Simulation summary

Within LAK on r2SCAN geometries, an O atom (bonded to 2 In, 1 Ga and 1 Zn; 2.34 Å from the defect) at an O vacancy (charge +2; the missing O was bonded to 3 In; nearest metals In at 2.3 Å, In at 2.5 Å, In at 2.7 Å, Ga at 3.2 Å and Ga at 3.6 Å) in underdense amorphous InGaZnO4 of density 4.75 g/cm³ (remark: such values missed their lab check; a learned potential made the glass) is found to have a ¹⁷O NMR quadrupolar coupling parameter C_Q of 1.94 MHz.